Calculated properties

BiGe$_{2}$Y$_{2}$ in P4/mbm, neutral Va$_{\mathrm{Ge}}$ center, 30-site supercell; r2SCAN; max. displacement of host atoms: 0.333 angstrom
Mg$_{6}$Pd$_{5}$Sn in C2/m, neutral N$_{\mathrm{i}}$ center, 24-site supercell; r2SCAN; max. displacement of host atoms: 0.421 angstrom
CaCu$_{2}$Zn$_{2}$ in I4/mmm, neutral Cu$_{\mathrm{i}}$ center, 25-site supercell; r2SCAN; max. displacement of host atoms: 0.748 angstrom
Cd$_{3}$S$_{2}$Se$_{4}$Zn$_{3}$ in Pm, neutral H$_{\mathrm{i}}$ center, 24-site supercell; r2SCAN; max. displacement of host atoms: 0.505 angstrom
FeGaMn$_{2}$ in P4/mmm, neutral He$_{\mathrm{i}}$ center, 32-site supercell; PBEsol; max. displacement of host atoms: 0.210 angstrom
rubidium hydrosulfide (RbHS) in Cmcm, neutral H$_{\mathrm{i}}$ center, 24-site supercell; r2SCAN; max. displacement of host atoms: 0.466 angstrom
Cl$_{4}$Gd$_{2}$S in C2/c, neutral S$_{\mathrm{Cl}}$ center (next to 2 Gd), 28-site supercell; PBEsol; max. displacement of host atoms: 0.152 angstrom
Ge$_{2}$NiSr in P2/m, neutral Ni$_{\mathrm{i}}$ center, 32-site supercell; r2SCAN; max. displacement of host atoms: 0.453 angstrom
HfN$_{6}$Nb$_{3}$Ta$_{2}$ in P-6m2, neutral C$_{\mathrm{i}}$ center, 48-site supercell; r2SCAN; max. displacement of host atoms: 1.436 angstrom
LaSiZn in P6$_{3}$/mmc, neutral C$_{\mathrm{i}}$ center, 36-site supercell; r2SCAN; max. displacement of host atoms: 0.264 angstrom
AgBa$_{2}$Sr in R3m, neutral H$_{\mathrm{i}}$ center, 28-site supercell; r2SCAN; max. displacement of host atoms: 0.206 angstrom
AlAu$_{2}$Sr$_{2}$ in Fdd2, neutral O$_{\mathrm{i}}$ center, 30-site supercell; r2SCAN; max. displacement of host atoms: 0.314 angstrom
AgGaSc in P-6m2, neutral H$_{\mathrm{i}}$ center, 36-site supercell; r2SCAN; max. displacement of host atoms: 0.253 angstrom
Al$_{3}$Ni$_{2}$Ta in P4/mmm, neutral Al$_{\mathrm{i}}$ center, 24-site supercell; r2SCAN (remark: doubtful: a label or description may not fit the structure that was computed); max. displacement of host atoms: 2.313 angstrom
Hf$_{2}$Ni$_{4}$Si$_{4}$Zr in C2/m, neutral Si$_{\mathrm{i}}$ center, 33-site supercell; r2SCAN; max. displacement of host atoms: 1.075 angstrom
Zr4CuGa in I422, neutral Zr-on-Ga antisite, 24-atom cell; r2SCAN; max. displacement of host atoms: 0.079 angstrom